CdSnS2 in P4mm, tetragonal, at 2 GPa by rev-vdW-DF2 -> length of lattice vector a 4.960 Å, unit cell dimension c 3.646 Å, ρ 5.467 g/cm^3, avg. NN distance r_NN 2.645 Å, shortest center-to-vertex distance in the Cd coordination polyhedron 2.597 Å, longest Cd bond length in the first coordination shell 2.597 Å